According to DFT-PBEsol, hexagonal ScTiNi (P-62m) has a formation energy of -0.33 eV/atom.

At the HISS level, LaPO4 (P6222) shows a calculated widest gap near the Fermi level of 7.911 eV and a calculated gap between filled and empty levels of 7.911 eV. Experiment gives LaPO4 (P21/c) a band gap of 8.7 eV.

At the OFR2 level, an In atom occupying a Cd lattice site (In_{Cd}) in rhombohedral CdSnAsSb (R3m) (1-in-7 replacement) (remark: doubtful: it includes the strain energy of another functional's geometry) shows a substitution energy of -0.10 eV.

At the DFT (r2SCAN) level, a (110) film of LaIn (about 14 Å thick, with Ag for the outermost In) shows a work function of 2.98 eV.

At the r2SCAN+rVV10 level, a 2D form of trigonal CdMn2Br6 (P-31m) (2-layer stack) shows a largest spin moment on one atom of 4.613 μB.

At the MS-PBEl level, monoclinic SnZnS2 (Cm) shows an electron effective mass of 0.34 m_e.

At the MACE-MPA-0 (machine-learned potential) level, tetragonal CoPt2Pd (P4/mmm) (remark: without LO-TO splitting) shows a highest zone-center phonon of 209 cm-1.

At the DFT (r2SCAN) level, the (010) surface of UCdO4 (Cmmm) (7.1 Å film) shows an ionization potential of 7.10 eV.